{"compound": "Fm-3m K2S(111) on I-42d ZnCN2(100)", "method": "r²SCAN+rVV10 with HSE06 band edges", "VBO (film − the substrate) [eV]": 1.27, "CBO (film − the substrate) [eV]": -0.295}
{"compound": "SnSb2Te4 (0001) [R-3m]/Bi2Al4O9 (010) [Pbam]", "method": "r²SCAN+rVV10 with HSE06 band edges", "VBO (film − the substrate) [eV]": 1.76, "CBO (film − the substrate) [eV]": -1.88}
{"compound": "HfS3 (001) [P2_1/m]/Ga2O3 (01-12) [R-3c]", "method": "r²SCAN+rVV10 with HSE06 band edges", "VBO (film − the substrate) [eV]": 0.838, "CBO (film − the substrate) [eV]": -1.86}
{"compound": "P3221 SiO2(10-10) on Pbca HfO2(010)", "method": "r²SCAN+rVV10 with HSE06 band edges", "VBO (film − the substrate) [eV]": -0.455, "CBO (film − the substrate) [eV]": 1.40}